DFT results

hexagonal Ba3La2ZnPb3 (space group P63/mcm)
functional: r2SCAN
formation enthalpy: -0.56 eV per atom